DFT results

[rev-vdW-DF2] bis(1-dimethylamino-2-propoxo)nickel adsorbed on bare Cu(111), coverage 0.67 per nm², intact (remark: partly dissociated, with a bond stretched by over 18%): shortest bond from adsorbate Ni to surface Cu = 2.43 Å